[TASK] N on O's site with added H near the interface of amorphous Al2O3 on bixbyite In2O3(001), 2.5 Å into the bixbyite In2O3 from interface 1 (remark: one site in one model; the passivant doesn't stay bonded at the defect; its depth differs with its charge; the same calculation in HSE06 missed its lab check): +4/+1 transition level above the VBM of bixbyite In₂O₃ = 0.36 eV, +1/0 transition level above the VBM of bixbyite In₂O₃ = 0.35 eV